{"compound": "IM2 (aqueous Si–O cleavage by H₂PO₄⁻, Si(OH)₂F-OSiH₃ cluster model of SiO₂)", "system": "3 further explicit waters, etchant at 1 mol/L, associative path; at this point: adduct", "method": "ωB97M-V/SMD//B3LYP-D4", "Si-O Wiberg bond order (bond to the leaving group)": 0.34, "intrinsic atomic orbital charge on the central Si [e]": 1.93, "intrinsic atomic orbital charge on the leaving O [e]": -0.86}
{"compound": "wurtzite GaN doped with 8.33% In on the cation sites", "system": "(0001) film at 0% biaxial strain, one quasi-random Ga44In4N48 cell, single domain", "method": "LDA", "remark": "the same calculation in r2SCAN+rVV10 missed its lab check", "piezoelectric constant d33,f of a clamped film (along its normal) [pm/V]": 2.21}
{"compound": "thiophene adsorbed on bare Rh(111)", "system": "coverage 1.01 per nm², intact", "method": "vdW-DF2", "remark": "at best metastable, as a reacted form is lower in r2SCAN+rVV10", "shortest bond from adsorbate S to surface Rh [Å]": 2.37}
{"compound": "gas-phase reaction TiCl3(SMe) → TiCl3 + SMe", "method": "PBE0-D3(BJ)", "Ti-S distance to the leaving ligand in the reactant [Å]": 2.231, "total Wiberg-Mayer bond order to the leaving ligand": 1.21, "relaxed force constant of the bond that breaks [N/m]": 232, "Bader charge on the leaving ligand in the reactant [e]": -0.34, "electronic dissociation energy to unrelaxed fragments [kJ/mol]": 287}
{"compound": "hexagonal Ru", "space_group": "P6₃/mmc, hexagonal", "system": "Ti diffusion via vacancies, on Ru's site, paired with a vacancy of Ru", "method": "r2SCAN", "remark": "this method missed its lab check on differences between solutes", "activation energy of diffusion with equilibrium vacancies [eV]": 5.01, "activation energy of diffusion at a fixed vacancy concentration [eV]": 2.19}
{"compound": "wurtzite GaN with Zn on 4.17% of the cation sites and Sn on 4.17% of the cation sites", "system": "stress-free, one quasi-random Ga44Zn2Sn2N48 cell, single domain", "method": "r2SCAN+rVV10", "clamped-ion piezoelectric constant e33 [C/m²]": -0.86, "internal-strain part of the piezoelectric constant e33 [C/m²]": 1.69, "clamped-ion elastic constant C33 [GPa]": 455}
{"compound": "an N dangling bond (backed by two Si) near the interface of Si3N4 on Si(001)", "system": "3.3 Å into the amorphous Si3N4 from interface 1, total charge 0, reaction: N• + H2 → N-H + H", "method": "r2SCAN", "remark": "one path at one site in one model; an end point may not be fully relaxed; more than one step, with one saddle converged; the path dips below its start; the start differs between HSE06 and r2SCAN; only H's modes are counted; not checked against measurements", "zero-point correction to the forward barrier (with hydrogen) [eV]": -0.134, "zero-point correction to the forward barrier (with deuterium) [eV]": -0.095, "zero-point correction to the reverse barrier (with hydrogen) [eV]": -0.101, "zero-point correction to the reverse barrier (with deuterium) [eV]": -0.072, "zero-point correction to the reaction energy (with hydrogen) [eV]": -0.033, "zero-point correction to the reaction energy (with deuterium) [eV]": -0.023}
{"compound": "amorphous In-Ga-Zn oxide (In:Ga:Zn = 1:4:1)", "system": "Ga atom (bonded to 5 O; 2.38 Å from the defect) at interstitial H (charge -1; as a hydroxyl; nearest metals Ga at 2.4 Å, Ga at 2.4 Å, Ga at 2.4 Å, Ga at 2.5 Å and Ga at 2.8 Å)", "method": "r2SCAN", "remark": "such values missed their lab check; a learned potential made the glass; it may ionize in a larger cell; metals trap two of the electrons, and in HSE06 such forms are almost never as stable as charge +1", "quadrupole coupling C_Q of ⁷¹Ga [MHz]": 20.8, "field-gradient asymmetry η": 0.28}
{"compound": "monoclinic ZrO₂", "space_group": "P2₁/c, monoclinic", "system": "H–Al defect pair (Hᵢ–Al(Zr)), charge -2, C1 symmetry, atom: the defect's H, with 3 Zr and 4 O as neighbours", "method": "r2SCAN", "single-atom (Einstein) wavenumber (stiffest axis, with all other atoms held) [cm-1]": 1470, "single-atom (Einstein) wavenumber (middle axis, with all other atoms held) [cm-1]": 1320, "single-atom (Einstein) wavenumber (softest axis, with all other atoms held) [cm-1]": 881}
{"compound": "(311) twin boundary in rutile TiO2", "method": "r2SCAN", "remark": "from thin grains and few k-points, so it can be tenths of an eV off; the two grains' band edges are offset, which narrows the gap; may depend on the cell's size", "highest occupied level relative to the bulk valence band maximum [eV]": -0.13, "lowest empty level relative to the bulk conduction band minimum [eV]": 0.09}
{"compound": "gas-phase electron-impact dissociative ionization SnBr + e⁻ → Br⁺ + Sn + 2e⁻", "method": "r2SCAN-D4//ωB97X-D3(BJ)", "remark": "not checked against measurements; an atom's spin-orbit lowering may be too small", "thermochemical threshold energy at 0 K [eV]": 15.29}
{"compound": "the gas-phase dissociation CrH → Cr + H", "method": "ωB97M-V//ωB97X-D3(BJ)", "remark": "not checked against measurements", "bond dissociation energy at 0 K [eV]": 2.26}